Simulation summary

When CuHgZnAlTe4 [I-4] is calculated with an optimally tuned hybrid (PBE-based), the tuned share of exact exchange at short range is 31.4 % and the spread of the Wannier function that it's tuned on is 3.98 Å².
We ran an optimally tuned hybrid (PBE-based) on Cs2GeICl3 [Pnma, no. 62] and found that its tuned share of exact exchange at short range is 49.8 % and its spread of the Wannier function that it's tuned on is 2.70 Å².
When CuCs3SiTe3Se [Cm, no. 8] is calculated with an optimally tuned hybrid (PBE-based), the tuned share of exact exchange at short range is 37.2 % and the spread of the Wannier function that it's tuned on is 3.33 Å².
When NbTaAg2O6 [R3, no. 146] is calculated with an optimally tuned hybrid (PBE-based), the tuned share of exact exchange at short range is 42.5 % and the spread of the Wannier function that it's tuned on is 0.72 Å².
We ran an optimally tuned hybrid (PBE-based) on chalcopyrite BeGeP2 and found that its tuned share of exact exchange at short range is 21.5 % and its spread of the Wannier function that it's tuned on is 1.77 Å².
When Al8BeZn3O16 [P6_3mc, no. 186] is calculated with an optimally tuned hybrid (PBE-based), the tuned share of exact exchange at short range is 34.6 % and the spread of the Wannier function that it's tuned on is 0.86 Å².
We ran an optimally tuned hybrid (PBE-based) on monoclinic ZrO2 [P2_1/c, no. 14] and found that its tuned share of exact exchange at short range is 24.4 % and its spread of the Wannier function that it's tuned on is 1.11 Å².
When CdIn3AsSe4 [P1] is calculated with an optimally tuned hybrid (PBE-based), the tuned share of exact exchange at short range is 30.0 % and the spread of the Wannier function that it's tuned on is 2.75 Å².
We ran an optimally tuned hybrid (PBE-based) on CuBTe2 [I-42d] and found that its tuned share of exact exchange at short range is 29.3 % and its spread of the Wannier function that it's tuned on is 3.08 Å².
When AlAsO4 [Cmmm] is calculated with an optimally tuned hybrid (PBE-based), the tuned share of exact exchange at short range is 26.9 % and the spread of the Wannier function that it's tuned on is 0.76 Å².
When YPO4 [P2_1/c, no. 14] is calculated with an optimally tuned hybrid (PBE-based), the tuned share of exact exchange at short range is 34.2 % and the spread of the Wannier function that it's tuned on is 0.88 Å².
We ran an optimally tuned hybrid (PBE-based) on Bi2O2S [Pnnm, no. 58] and found that its tuned share of exact exchange at short range is 20.5 % and its spread of the Wannier function that it's tuned on is 3.07 Å².
We ran an optimally tuned hybrid (PBE-based) on GeSiC2 [Pmc2_1, no. 26] and found that its tuned share of exact exchange at short range is 22.5 % and its spread of the Wannier function that it's tuned on is 2.27 Å².
We ran an optimally tuned hybrid (PBE-based) on wurtzite-stannite CdCu2SiS4 and found that its tuned share of exact exchange at short range is 25.5 % and its spread of the Wannier function that it's tuned on is 3.96 Å².
When ZnIn3AsSe4 [R3m] is calculated with an optimally tuned hybrid (PBE-based), the tuned share of exact exchange at short range is 30.3 % and the spread of the Wannier function that it's tuned on is 2.60 Å².
When ZnNa2SiS4 [Pc, no. 7] is calculated with an optimally tuned hybrid (PBE-based), the tuned share of exact exchange at short range is 36.4 % and the spread of the Wannier function that it's tuned on is 1.91 Å².
When CdGeTe2 [P3m1, no. 156] is calculated with an optimally tuned hybrid (PBE-based), the tuned share of exact exchange at short range is 23.4 % and the spread of the Wannier function that it's tuned on is 5.34 Å².
When MoO3-II is calculated with an optimally tuned hybrid (PBE-based), the tuned share of exact exchange at short range is 19.1 % and the spread of the Wannier function that it's tuned on is 1.06 Å².
When In2Cs2O3 [Pnc2, no. 30] is calculated with an optimally tuned hybrid (PBE-based), the tuned share of exact exchange at short range is 21.5 % and the spread of the Wannier function that it's tuned on is 1.71 Å².
When Mg3K2Te4 [Pm, no. 6] is calculated with an optimally tuned hybrid (PBE-based), the tuned share of exact exchange at short range is 42.4 % and the spread of the Wannier function that it's tuned on is 2.98 Å².
When Ag2BeGeSe4 [I-4] is calculated with an optimally tuned hybrid (PBE-based), the tuned share of exact exchange at short range is 30.8 % and the spread of the Wannier function that it's tuned on is 2.42 Å².
When CsIn5Te4O12Br8 [P1, no. 1] is calculated with an optimally tuned hybrid (PBE-based), the tuned share of exact exchange at short range is 44.7 % and the spread of the Wannier function that it's tuned on is 1.72 Å².
When PtGeS [Pca2_1, no. 29] is calculated with an optimally tuned hybrid (PBE-based), the tuned share of exact exchange at short range is 17.7 % and the spread of the Wannier function that it's tuned on is 4.82 Å².
We ran an optimally tuned hybrid (PBE-based) on Zn7O6S [C2, no. 5] and found that its tuned share of exact exchange at short range is 25.9 % and its spread of the Wannier function that it's tuned on is 1.00 Å².
We ran an optimally tuned hybrid (PBE-based) on LuCuO2 [P63/mmc] and found that its tuned share of exact exchange at short range is 28.6 % and its spread of the Wannier function that it's tuned on is 1.15 Å².
We ran an optimally tuned hybrid (PBE-based) on ferroelectric NbLiO3 [R3c, no. 161] and found that its tuned share of exact exchange at short range is 23.1 % and its spread of the Wannier function that it's tuned on is 1.10 Å².
When Al3Sc2La3O12 [Ia-3d, no. 230] is calculated with an optimally tuned hybrid (PBE-based), the tuned share of exact exchange at short range is 29.0 % and the spread of the Wannier function that it's tuned on is 1.28 Å².
When In2Zn4As3I5 [Pmm2, no. 25] is calculated with an optimally tuned hybrid (PBE-based), the tuned share of exact exchange at short range is 25.8 % and the spread of the Wannier function that it's tuned on is 3.22 Å².
We ran an optimally tuned hybrid (PBE-based) on Tl2Hg4AlBr3Cl6 [P1] and found that its tuned share of exact exchange at short range is 39.4 % and its spread of the Wannier function that it's tuned on is 1.90 Å².
When NH6AsO4 [I-42d, no. 122] is calculated with an optimally tuned hybrid (PBE-based), the tuned share of exact exchange at short range is 31.4 % and the spread of the Wannier function that it's tuned on is 3.84 Å².
When Zn2GeS4 [I-4, no. 82] is calculated with an optimally tuned hybrid (PBE-based), the tuned share of exact exchange at short range is 28.5 % and the spread of the Wannier function that it's tuned on is 2.04 Å².
We ran an optimally tuned hybrid (PBE-based) on YTlO3 [Ibca, no. 73] and found that its tuned share of exact exchange at short range is 18.7 % and its spread of the Wannier function that it's tuned on is 3.60 Å².